First-principles data

GaAlN2 (space group I-42d)
functional: DFT (r2SCAN)
wavenumber of the lowest-lying optical phonon at the Brillouin zone centre (negative if imaginary): 218.0 cm⁻¹
direction-averaged lattice contribution to the thermal conductivity at 300 K: 97.23 W m⁻¹ K⁻¹
phonon thermal conductivity perpendicular to the c-axis at 300 K: 95.72 W m⁻¹ K⁻¹
direction-averaged lattice contribution to the thermal conductivity at 300 K with every element isotopically pure: 102.4 W m⁻¹ K⁻¹

CdZn4S4Se (space group Imm2)
functional: DFT (PBEsol)
static dielectric constant: 9.6

PtNi (space group R-3m), on the lattice of CuNi
functional: hybrid DFT (HSE06)
wavenumber of the lowest-lying optical phonon at the Brillouin zone centre (negative if imaginary): 160.3 cm⁻¹

Zn2GaAl (space group C2/m), at 8 GPa
functional: hybrid DFT (HSE06)
remark: without LO-TO splitting
top zone-centre optical mode: 291 cm⁻¹